Computed values

With DFT-r2SCAN, we obtain for rhombohedral ordered Sc0.4Ga0.2Al0.4N (R3m, #160) a lowest optical phonon at the zone centre (negative if imaginary) of 114.3 cm⁻¹, a mean electronic relative permittivity of 7.282 and a long-wavelength refractive index (mean over directions) of 2.698.
With DFT-r2SCAN, we obtain for orthorhombic ordered Mo0.25W0.75 (Immm, #71) (-1% (010) biaxial strain) a lowest optical phonon at the zone centre (negative if imaginary) of 136.9 cm⁻¹.
Calculations on monoclinic In2GaAlP3Bi (Cm, #8) with DFT-PBEsol yield a lowest optical phonon at the zone centre (negative if imaginary) of 45.00 cm⁻¹.
With DFT-PBEsol, we obtain for hexagonal Mg3BN3 (P63/m, #176) (pressurized to 6 GPa) a lowest optical phonon at the zone centre (negative if imaginary) of 245.5 cm⁻¹, a mean lattice thermal conductivity at 300 K of 20.21 W/(m K), a lattice thermal conductivity across the c axis at 300 K of 19.70 W/(m K), a lattice thermal conductivity along the c axis at 300 K of 21.22 W/(m K) and a mean lattice thermal conductivity at 300 K with a single isotope of each element of 20.98 W/(m K).
Calculations on orthorhombic SrO2 (Cmcm, #63) with PET-OMat-S (machine-learned potential) yield a lowest optical phonon at the zone centre (negative if imaginary) of 82.10 cm⁻¹.
Calculations on monoclinic CdPb3Sn2Te6 (Pm, #6) (pressurized to 3 GPa) with DFT-r2SCAN yield a lowest optical phonon at the zone centre (negative if imaginary) of 22.60 cm⁻¹.
Calculations on monoclinic Sn3Se4 (C2/m, #12) with DFT-PBEsol yield a lowest optical phonon at the zone centre (negative if imaginary) of 52.24 cm⁻¹.
With N12, we obtain for tetragonal RuAl2 (I4/mmm, #139) ([001] axis strained uniaxially by +0.75%) a lowest optical phonon at the zone centre (negative if imaginary) of 232.1 cm⁻¹.
With SevenNet-l3i5 (machine-learned potential), we obtain for orthorhombic NbZr2TiN4 (Pmm2, #25) a lowest optical phonon at the zone centre (negative if imaginary) of 149.7 cm⁻¹.
Calculations on tetragonal ordered Cd0.25Zn0.75O (P-4m2, #115) with DFT-PBEsol yield a lowest optical phonon at the zone centre (negative if imaginary) of 62.19 cm⁻¹.
Calculations on tetragonal La4Pt3O8 (I4/mmm, #139) with DFT-PBEsol yield a lowest optical phonon at the zone centre (negative if imaginary) of -93.00 cm⁻¹.
Calculations on cubic CaPbF6 (Fm-3m, #225) (pressurized to 4 GPa) with BLYP yield a lowest optical phonon at the zone centre (negative if imaginary) of -75.58 cm⁻¹, a mean electronic relative permittivity of 2.098, a long-wavelength refractive index (mean over directions) of 1.448 and a birefringence (extraordinary less ordinary index) of 0.000.